DFT results

We ran DFT-PBEsol on Au2ZnGa2 (P-3m1, no. 164) and found that its lowest optical-branch frequency at the BZ center (negative for an imaginary mode) is 32.99 1/cm.

We ran DFT-r2SCAN on IrPtAg2Cu6 (Pm, no. 6) and found that its theoretical density is 12.15 g/cc, its ⟨dNN⟩ is 2.584 Å, its unit cell dimension a is 4.691 Å, its unit-cell edge length b is 2.679 Å, its cell parameter along the c axis is 10.82 Å and its β angle of the conventional unit cell is 98.50 °.

When PdNi3Si4 (Amm2, no. 38) (+1% (100) biaxial strain) is calculated with DFT-r2SCAN, the unit cell dimension a is 3.256 Å, the unit-cell edge length b is 6.214 Å, the cell parameter along the c axis is 9.606 Å, the theoretical density is 6.748 g/cc, the ⟨dNN⟩ is 2.352 Å and the distance from silicon to the closest atom in its first coordination shell is 2.339 Å.

When VSn (I4/mmm, no. 139) is calculated with rev-vdW-DF2, the volume is 20 Å³ per atom.

We ran DFT-r2SCAN on CsRbNa2S2 (P4mm, no. 99) and found that its lowest optical-branch frequency at the BZ center (negative for an imaginary mode) is 58.43 1/cm.

We ran DFT-PBEsol on SrGa2P2 (P63/mmc) and found that its elastic tensor component C44 is 46.64 GPa, its ν_VRH is 0.215, its longitudinal sound velocity vl (polycrystalline) is 5.402 km/s, its polycrystalline transverse sound velocity is 3.255 km/s and its Debye temperature from elastic constants is 383.0 K.

We ran DFT-HSE06 on Heusler Co2MnGa (Fm-3m, no. 225) (remark: doubtful) and found that its lowest optical-branch frequency at the BZ center (negative for an imaginary mode) is 181.4 1/cm.

When Mg2ZnN2 (C2/m, no. 12) is calculated with DFT-HSE06, the calculated Eg is 1.7 eV.

We ran PET-OMat-S (machine-learned potential) on RbK2InCl4 (P2/m) (+0.75% biaxial strain in the (001) plane) and found that its volume is 34 Å³ per atom.

When NbAu (Cmme) is calculated with DFT-r2SCAN, the mean density of states in a window of roughly ±0.2 eV centred on EF is 0.608 states/eV per atom and the Fermi-surface average of vF is 5.146 10⁵ m/s.

We ran DFT-r2SCAN on ordered Zr0.5Ti0.5Zn2 (F-43m, no. 216) (+2.25% (001) biaxial strain) and found that its net magnetization is 0.4 μ_B/atom.

When Ba2AlBiO6 (Fm-3m, no. 225) is calculated with MACE-MPA-0+D3(BJ) (machine-learned potential), the longitudinal sound velocity vl (polycrystalline) is 5.620 km/s, the polycrystalline transverse sound velocity is 3.217 km/s and the Debye temperature from elastic constants is 443.8 K.

When Cd2Zn3STe4 (R3m, no. 160) is calculated with HISS, the volume is 29 Å³ per atom.

When Be4Si3CN8 (C2, no. 5) (-1.2% strain applied along the [001] axis) is calculated with DFT-r2SCAN, the unit cell dimension a is 8.713 Å, the unit-cell edge length b is 6.750 Å, the cell parameter along the c axis is 5.535 Å, the theoretical density is 3.166 g/cc, the ⟨dNN⟩ is 1.629 Å and the distance from beryllium to the closest atom in its first coordination shell is 1.624 Å.

When ordered Si0.5Ge0.1Sn0.4 (I-4m2, no. 119) (external pressure of 4 GPa) is calculated with DFT-r2SCAN (remark: without LO-TO splitting), the highest Γ-point phonon frequency is 388 1/cm.

We ran DFT-HSE06 on Ca3Zn2Ga (P4/mmm, no. 123) (-1% (100) biaxial strain) and found that its volume is 25 Å³ per atom.

When Ba2SrW2O9 (R-3m) is calculated with WC (remark: doubtful: it includes the strain energy of another functional's geometry), the excess enthalpy over a mechanical mixture of R-3m Ba3W2O9 and R-3m Sr3W2O9 is -5.593 meV per atom.

We ran DFT-PBEsol on Li2CaCl2Br2 (Cmmm, no. 65) and found that its bulk modulus is 22 GPa.

We ran PET-OMat-S (machine-learned potential) on CrCu4In (F-43m) and found that its bulk modulus is 105 GPa.

We ran GFN1-xTB (tight binding) on ordered In0.4Al0.6P (I-4m2, no. 119) (external pressure of 1 GPa) and found that its lowest optical-branch frequency at the BZ center (negative for an imaginary mode) is 49.03 1/cm.

When tantalum tetrafluoride (TaF4) (I4/mmm, no. 139) is calculated with DFT (LDA) (remark: without LO-TO splitting), the highest Γ-point phonon frequency is 624 1/cm.

We ran DFT (LDA) on LaRhGa (C2/m) (on the lattice of LaCuGa) and found that its mean density of states in a window of roughly ±0.2 eV centred on EF is 0.770 states/eV per atom.

We ran HSE06+D3(BJ) on In2Ga2STe3 (P3m1) (+1.5% biaxial strain in the (0001) plane) and found that its calculated Eg is 0.7 eV.

We ran B3LYP on AgCuIn2Te4 (I-42m, no. 121) and found that its calculated Eg (direct) is 0.789 eV.